Relaxed structures from a DFT study of NbC (Fm-3m); in tension along [100]

They can include metastable forms, forms that only their symmetry keeps from distorting, and reference structures, such as a clean host or a free molecule. Many lattices were held, and may come from another functional.

The crystal (NbC), relaxed in r2SCAN with its tensile strain held at 1% and its other strains free:
{"group": "I4/mmm", "cell": {"a": 3.164, "c": 4.527}, "sites": [["C", "2b", 0, 0, 0.5], ["Nb", "2a", 0, 0, 0]]}

The crystal (NbC), relaxed in r2SCAN with its tensile strain held at 2.5% and its other strains free:
{"group": "I4/mmm", "cell": {"a": 3.157, "c": 4.594}, "sites": [["C", "2b", 0, 0, 0.5], ["Nb", "2a", 0, 0, 0]]}

The crystal (NbC), relaxed in r2SCAN with its tensile strain held at 5% and its other strains free:
{"group": "I4/mmm", "cell": {"a": 3.146, "c": 4.706}, "sites": [["C", "2b", 0, 0, 0.5], ["Nb", "2a", 0, 0, 0]]}

The crystal (NbC), relaxed in r2SCAN with its tensile strain held at 7.5% and its other strains free:
{"group": "I4/mmm", "cell": {"a": 3.136, "c": 4.818}, "sites": [["C", "2b", 0, 0, 0.5], ["Nb", "2a", 0, 0, 0]]}

The crystal (NbC), relaxed in r2SCAN with its tensile strain held at 10% and its other strains free:
{"group": "I4/mmm", "cell": {"a": 3.126, "c": 4.93}, "sites": [["C", "2b", 0, 0, 0.5], ["Nb", "2a", 0, 0, 0]]}

The crystal (NbC), relaxed in r2SCAN with its tensile strain held at 12.5% and its other strains free:
{"group": "I4/mmm", "cell": {"a": 3.117, "c": 5.042}, "sites": [["C", "2b", 0, 0, 0.5], ["Nb", "2a", 0, 0, 0]]}

The crystal (NbC), relaxed in r2SCAN with its tensile strain held at 17.5% and its other strains free:
{"group": "I4/mmm", "cell": {"a": 3.1, "c": 5.267}, "sites": [["C", "2b", 0, 0, 0.5], ["Nb", "2a", 0, 0, 0]]}

The crystal (NbC), relaxed in r2SCAN with its tensile strain held at 20% and its other strains free:
{"group": "I4/mmm", "cell": {"a": 3.093, "c": 5.379}, "sites": [["C", "2b", 0, 0, 0.5], ["Nb", "2a", 0, 0, 0]]}

The crystal (NbC), relaxed in r2SCAN with its tensile strain held at 15% and its other strains free:
{"group": "I4/mmm", "cell": {"a": 3.109, "c": 5.154}, "sites": [["C", "2b", 0, 0, 0.5], ["Nb", "2a", 0, 0, 0]]}

The crystal (NbC), relaxed in PBEsol with its tensile strain held at 1% and its other strains free:
{"group": "I4/mmm", "cell": {"a": 3.143, "c": 4.495}, "sites": [["C", "2b", 0, 0, 0.5], ["Nb", "2a", 0, 0, 0]]}

The crystal (NbC), relaxed in PBEsol with its tensile strain held at 2.5% and its other strains free:
{"group": "I4/mmm", "cell": {"a": 3.136, "c": 4.562}, "sites": [["C", "2b", 0, 0, 0.5], ["Nb", "2a", 0, 0, 0]]}

The crystal (NbC), relaxed in PBEsol with its tensile strain held at 5% and its other strains free:
{"group": "I4/mmm", "cell": {"a": 3.126, "c": 4.673}, "sites": [["C", "2b", 0, 0, 0.5], ["Nb", "2a", 0, 0, 0]]}

The crystal (NbC), relaxed in PBEsol with its tensile strain held at 7.5% and its other strains free:
{"group": "I4/mmm", "cell": {"a": 3.116, "c": 4.784}, "sites": [["C", "2b", 0, 0, 0.5], ["Nb", "2a", 0, 0, 0]]}

The crystal (NbC), relaxed in PBEsol with its tensile strain held at 10% and its other strains free:
{"group": "I4/mmm", "cell": {"a": 3.109, "c": 4.896}, "sites": [["C", "2b", 0, 0, 0.5], ["Nb", "2a", 0, 0, 0]]}

The crystal (NbC), relaxed in PBEsol with its tensile strain held at 12.5% and its other strains free:
{"group": "I4/mmm", "cell": {"a": 3.099, "c": 5.007}, "sites": [["C", "2b", 0, 0, 0.5], ["Nb", "2a", 0, 0, 0]]}

The crystal (NbC), relaxed in PBEsol with its tensile strain held at 17.5% and its other strains free:
{"group": "I4/mmm", "cell": {"a": 3.082, "c": 5.23}, "sites": [["C", "2b", 0, 0, 0.5], ["Nb", "2a", 0, 0, 0]]}

The crystal (NbC), relaxed in PBEsol with its tensile strain held at 20% and its other strains free:
{"group": "I4/mmm", "cell": {"a": 3.077, "c": 5.341}, "sites": [["C", "2b", 0, 0, 0.5], ["Nb", "2a", 0, 0, 0]]}

The crystal (NbC), relaxed in PBEsol with its tensile strain held at 15% and its other strains free:
{"group": "I4/mmm", "cell": {"a": 3.091, "c": 5.118}, "sites": [["C", "2b", 0, 0, 0.5], ["Nb", "2a", 0, 0, 0]]}

The crystal (NbC), relaxed in PBEsol with its tensile strain held at 22.5% and its other strains free:
{"group": "I4/mmm", "cell": {"a": 3.069, "c": 5.452}, "sites": [["C", "2b", 0, 0, 0.5], ["Nb", "2a", 0, 0, 0]]}

The crystal (NbC), relaxed in RPBE with its tensile strain held at 1% and its other strains free:
{"group": "I4/mmm", "cell": {"a": 3.18, "c": 4.549}, "sites": [["C", "2b", 0, 0, 0.5], ["Nb", "2a", 0, 0, 0]]}

The crystal (NbC), relaxed in RPBE with its tensile strain held at 2.5% and its other strains free:
{"group": "I4/mmm", "cell": {"a": 3.173, "c": 4.617}, "sites": [["C", "2b", 0, 0, 0.5], ["Nb", "2a", 0, 0, 0]]}

The crystal (NbC), relaxed in RPBE with its tensile strain held at 5% and its other strains free:
{"group": "I4/mmm", "cell": {"a": 3.162, "c": 4.729}, "sites": [["C", "2b", 0, 0, 0.5], ["Nb", "2a", 0, 0, 0]]}

The crystal (NbC), relaxed in RPBE with its tensile strain held at 7.5% and its other strains free:
{"group": "I4/mmm", "cell": {"a": 3.151, "c": 4.842}, "sites": [["C", "2b", 0, 0, 0.5], ["Nb", "2a", 0, 0, 0]]}

The crystal (NbC), relaxed in RPBE with its tensile strain held at 10% and its other strains free:
{"group": "I4/mmm", "cell": {"a": 3.142, "c": 4.955}, "sites": [["C", "2b", 0, 0, 0.5], ["Nb", "2a", 0, 0, 0]]}

The crystal (NbC), relaxed in RPBE with its tensile strain held at 12.5% and its other strains free:
{"group": "I4/mmm", "cell": {"a": 3.133, "c": 5.067}, "sites": [["C", "2b", 0, 0, 0.5], ["Nb", "2a", 0, 0, 0]]}

The crystal (NbC), relaxed in RPBE with its tensile strain held at 17.5% and its other strains free:
{"group": "I4/mmm", "cell": {"a": 3.116, "c": 5.292}, "sites": [["C", "2b", 0, 0, 0.5], ["Nb", "2a", 0, 0, 0]]}

The crystal (NbC), relaxed in RPBE with its tensile strain held at 20% and its other strains free:
{"group": "I4/mmm", "cell": {"a": 3.109, "c": 5.405}, "sites": [["C", "2b", 0, 0, 0.5], ["Nb", "2a", 0, 0, 0]]}

The crystal (NbC), relaxed in RPBE with its tensile strain held at 15% and its other strains free:
{"group": "I4/mmm", "cell": {"a": 3.125, "c": 5.18}, "sites": [["C", "2b", 0, 0, 0.5], ["Nb", "2a", 0, 0, 0]]}
